Simulation summary

Q: What does DFT (PBEsol) give for a neutral Fe monovacancy in FePt2Ni (space group #123) (32-atom cell)?
A: The average displacement of first-nearest-neighbor atoms away from the defect site is -0.007 Å and the largest atomic shift in the host crystal is 0.030 Å.

Q: What does DFT (PBE) give for a neutral Si monovacancy (next to 3 Si and 1 Sn) in SnCSi6 (space group #160) (32-atom cell)?
A: The average displacement of first-nearest-neighbor atoms away from the defect site is -0.296 Å and the largest atomic shift in the host crystal is 0.867 Å.

Task: estimate the DFT (PBEsol) result for a neutral Zr monovacancy in Ce2ZrS6 (space group #164) (36-atom cell).
Answer: average displacement of first-nearest-neighbor atoms away from the defect site 0.191 Å and largest atomic shift in the host crystal 0.681 Å

Task: estimate the r2SCAN meta-GGA result for a neutral Si-on-Ge antisite (site 2 of 2) in Si2CGe (space group P3m1) (32-atom cell).
Answer: average displacement of first-nearest-neighbor atoms away from the defect site -0.025 Å and largest atomic shift in the host crystal 0.030 Å